Simulation summary

Calculations on neutral Sb_i in rock-salt USb (32 atoms/cell) with optB88-vdW yield a density of electronic states g(E) within roughly 0.4 eV on either side of the Fermi level of 2.689 states/eV per atom, a spin polarization near the Fermi level of 81.35 %, a M_tot per cell of 41.46 μ_B and a largest local magnetic moment (spin contribution) of 2.403 μ_B.

With OFR2, we obtain for neutral H_i in Ni4PdPt [F-43m, cubic] (24 atoms/cell) a density of electronic states g(E) within roughly 0.4 eV on either side of the Fermi level of 1.547 states/eV per atom, a spin polarization near the Fermi level of -52.17 %, a M_tot per cell of 11.4 μ_B and a largest local magnetic moment (spin contribution) of 0.668 μ_B.

With HSE03, we obtain for Cl substituting for S (4-fold site) in Nb6SnS8 [P-3] (1 in 24) a density of electronic states g(E) within roughly 0.4 eV on either side of the Fermi level of 0.174 states/eV per atom.

With vdW-DF3-opt2, we obtain for Mg_Pt in 1T-PtSe2 [P-3m1, trigonal] (16.7% Mg substitution) a density of electronic states g(E) within roughly 0.4 eV on either side of the Fermi level of 0.317 states/eV per atom.

With HSE, we obtain for Bi_Sn in Sn2PdZr6 [P31m, trigonal] (on 1 of 6 sublattice sites) a density of electronic states g(E) within roughly 0.4 eV on either side of the Fermi level of 0.664 states/eV per atom.

With GGA-PBEsol, we obtain for Ru2PtGa3 [P4/mmm] a density of electronic states g(E) within roughly 0.4 eV on either side of the Fermi level of 0.502 states/eV per atom.

With GGA-PBEsol, we obtain for a neutral Sc vacancy (8-fold site) in Sc6Zn5Si [Cmmm] (36-atom cell) a density of electronic states g(E) within roughly 0.4 eV on either side of the Fermi level of 0.772 states/eV per atom.

Calculations on neutral Ti_Ru (next to 2 Al and 6 Ti) in Al2RhRu3Ti2 [Pmm2, orthorhombic] (32 atoms/cell) with GGA-PBEsol yield a density of electronic states g(E) within roughly 0.4 eV on either side of the Fermi level of 0.438 states/eV per atom.